DFT results

Li13Sn5 (P-3m1); PET-OMAD-S (machine-learned potential); enthalpy of formation -0.43 eV atom⁻¹